| compound | symmetry | theory | result |
|---|---|---|---|
| Pr$_{7}$Co$_{6}$Al$_{7}$ | P4/mbm | r2SCAN meta-GGA | mean net atomic charge of Pr from Bader analysis 1.19 e; mean net atomic charge of Co from Bader analysis -1.66 e; mean net atomic charge of Al from Bader analysis 0.23 e |
| Ti$_{2}$Pd$_{3}$In | P$\bar{3}$m1 | r2SCAN meta-GGA | CIELAB lightness L* 72; color coordinate a* 3; CIELAB b* 2; C* value in CIELAB color space 3 |
| BaLuFe₄O₇ | P2₁ | r²SCAN+U | electron m* (∥ b) 8.9 m0; electron effective mass at 9° from [10$\bar{1}$] 38 m0 |
| SbP$_{2}$ | C2/m | r²SCAN+rVV10 | DOS at the Fermi level 0.11 per eV per atom |
| CsK$_{2}$OsBr$_{8}$ | P2/m | r²SCAN+rVV10 | enthalpy of formation -1.1 eV/atom |
| C$_{20}$H$_{40}$Cl$_{2}$CoN$_{8}$O$_{6}$ | P$\bar{1}$ | HSE06 hybrid DFT | calculated minimum direct band gap 4.60 eV |
| La8Ga2Sb | C2/m | r2SCAN meta-GGA | 400–700 nm absorption cross section per volume of a sphere in water in the small-particle limit 17 μm²/μm³; 700–1350 nm absorption cross section per volume of a sphere in water in the small-particle limit 4.0 μm²/μm³ |
| LiNpBe$_{2}$H$_{8}$ | P$\bar{3}$m1 | r2SCAN meta-GGA | net magnetization 0.3 μ_B/atom |
| NaInBr$_{4}$ | P2$_{1}$2$_{1}$2$_{1}$ | r²SCAN+rVV10 | shear modulus 6.6 GPa; elastic modulus 17.1 GPa; negative ratio of transverse to axial strain 0.30; crystal density 4.04 g/cm^3; inverse volume compressibility 14.0 GPa; A$_{U}$ 0.11 |
| C$_{13}$H$_{10}$CdFNO$_{5}$ | P$\bar{1}$ | r²SCAN+rVV10 | CBM effective mass 12.00 m0 |
| MnF$_{5}$ | Pbcm | HSE06 hybrid DFT | calculated minimum direct band gap 2.28 eV |
| Ca$_{2}$LaAu$_{3}$ | Cmmm | r2SCAN meta-GGA | plasma energy 4.87 eV; root mean square (RMS) electron velocity on the Fermi surface 6.24 ×10⁵ m/s; ρ·λ 13.8 ×10⁻¹⁶ Ω m²; minimum plasma energy ħω_p 4.05 eV; largest principal plasma frequency 5.35 eV; ρλ along the most favorable axis 12.1 ×10⁻¹⁶ Ω m² |